| Formula | Space group | System | Theory | Result | experimental value |
|---|---|---|---|---|---|
| B2 AlRh | Pm-3m, no. 221 | - | r²SCAN | mass density 8.14 g/cc; energy above the convex hull of competing phases -182 meV atom⁻¹; electronic density of states at the Fermi level N(E<sub>F</sub>) 0.22 per eV per atom | density 8.1 g/cm³ (X-ray) |
| monoclinic BaIBr<sub>2</sub> | C2/m, no. 12 | - | r2SCAN+rVV10 | mass density 4.29 g/cc; energy above the convex hull of competing phases 72 meV atom⁻¹; cohesion energy 3.51 eV per atom | - |
| monoclinic ZnKSiP<sub>2</sub> | C2/m, no. 12 | - | r²SCAN | mass density 2.97 g/cc; energy above the convex hull of competing phases 28 meV atom⁻¹; cohesion energy 3.22 eV per atom | - |
| V2O5 | Cmm2 | - | r2SCAN+rVV10 | mass density 3.55 g/cc; energy above the convex hull of competing phases 38 meV atom⁻¹; cohesion energy 5.91 eV per atom | V2O5 (Pmmn): density 3.35 g/cm³ (298 K), cohesive energy 5.56 eV per atom |
| orthorhombic Be<sub>3</sub>Mn<sub>8</sub>B<sub>6</sub> | Cmmm, no. 65 | - | r²SCAN | mass density 5.78 g/cc; energy above the convex hull of competing phases 71 meV atom⁻¹; cohesion energy 4.70 eV per atom; electronic density of states at the Fermi level N(E<sub>F</sub>) 0.35 per eV per atom | - |
| tetragonal SnTa<sub>5</sub>H<sub>4</sub> | P-4m2, no. 115 | - | r²SCAN | mass density 14.22 g/cc; energy above the convex hull of competing phases 130 meV atom⁻¹; cohesion energy 5.30 eV per atom; electronic density of states at the Fermi level N(E<sub>F</sub>) 0.38 per eV per atom | - |
| gamma-GaSe | R3m, no. 160 | - | vdW-DF-cx | mass density 5.04 g/cc; energy above the convex hull of competing phases -66 meV atom⁻¹ | GaSe (hexagonal, P63/mmc): density 5.03 g/cm³ |
| tetragonal Sr<sub>4</sub>As<sub>2</sub>O | I4/mmm, no. 139 | spin-unpolarized | r2SCAN+rVV10 | mass density 4.52 g/cc; cohesion energy 4.27 eV per atom | - |
| LiTaSi2O7 | P21 | - | r²SCAN | mass density 4.25 g/cc; energy above the convex hull of competing phases 27 meV atom⁻¹; cohesion energy 6.49 eV per atom | - |
| tetragonal AuCl | I4<sub>1</sub>/amd, no. 141 | - | vdW-DF-cx | mass density 7.92 g/cc; energy above the convex hull of competing phases 36 meV atom⁻¹ | density 7.6 g/cm³ |
| orthorhombic Co<sub>3</sub>LuO<sub>6</sub> | Cmcm, no. 63 | - | r²SCAN | mass density 7.08 g/cc; energy above the convex hull of competing phases 16 meV atom⁻¹; cohesion energy 5.50 eV per atom | - |
| orthorhombic VLaBa<sub>2</sub>O<sub>6</sub> | Cmc2<sub>1</sub>, no. 36 | - | GGA-PBEsol | mass density 5.20 g/cc | - |
| orthorhombic Cd<sub>3</sub>SrO<sub>4</sub> | Cmmm, no. 65 | - | r²SCAN | mass density 7.28 g/cc; energy above the convex hull of competing phases 22 meV atom⁻¹; cohesion energy 3.71 eV per atom | - |
| β-SnCsBr<sub>3</sub> | - | - | r2SCAN+rVV10 | mass density 4.29 g/cc; energy above the convex hull of competing phases 1 meV atom⁻¹; cohesion energy 3.09 eV per atom | - |
| tetragonal PbI<sub>4</sub> | I-42m, no. 121 | - | optB86b-vdW | mass density 5.41 g/cc; energy above the convex hull of competing phases 234 meV atom⁻¹ | - |
| orthorhombic Zn<sub>2</sub>BaLi<sub>3</sub> | Cmcm, no. 63 | - | r²SCAN | mass density 3.38 g/cc; cohesion energy 1.71 eV per atom | - |
| tetragonal BiSnNa<sub>2</sub> | P4/mmm, no. 123 | - | r2SCAN+rVV10 | mass density 5.82 g/cc; energy above the convex hull of competing phases 56 meV atom⁻¹; cohesion energy 2.36 eV per atom; electronic density of states at the Fermi level N(E<sub>F</sub>) 0.37 per eV per atom | - |
| Na2SrZnSb2 | P21/m | - | r²SCAN | mass density 4.35 g/cc; energy above the convex hull of competing phases 6 meV atom⁻¹; cohesion energy 2.48 eV per atom | - |
| monoclinic LiWO<sub>3</sub>(OH)·H<sub>2</sub>O | P2<sub>1</sub>, no. 4 | - | r2SCAN+rVV10 | mass density 4.95 g/cc; energy above the convex hull of competing phases 26 meV atom⁻¹ | - |
| cubic Nb4Re3Sn | Im-3m | - | r²SCAN | mass density 12.86 g/cc; energy above the convex hull of competing phases 248 meV atom⁻¹; cohesion energy 6.51 eV per atom; electronic density of states at the Fermi level N(E<sub>F</sub>) 0.76 per eV per atom | - |
| TlSe-type InGaSe2 | I4/mcm | - | rev-vdW-DF2 | mass density 5.54 g/cc; energy above the convex hull of competing phases 30 meV atom⁻¹; electronic density of states at the Fermi level N(E<sub>F</sub>) 0.05 per eV per atom | - |
| monoclinic Ga<sub>2</sub>Ca<sub>3</sub>N<sub>4</sub> | C2/c, no. 15 | - | r2SCAN+rVV10 | mass density 4.31 g/cc; energy above the convex hull of competing phases -46 meV atom⁻¹; cohesion energy 4.54 eV per atom | density 4.211 g/cm³ (α, monoclinic, X-ray density) |
| monoclinic Ga<sub>2</sub>Na<sub>5</sub>K<sub>5</sub>O<sub>8</sub> | Cm, no. 8 | - | r²SCAN | mass density 3.00 g/cc; energy above the convex hull of competing phases 79 meV atom⁻¹; cohesion energy 3.50 eV per atom | - |
| rhombohedral Zr<sub>2</sub>NCl<sub>2</sub> | R-3m, no. 166 | - | rev-vdW-DF2 | mass density 4.97 g/cc; energy above the convex hull of competing phases -17 meV atom⁻¹; electronic density of states at the Fermi level N(E<sub>F</sub>) 0.23 per eV per atom | - |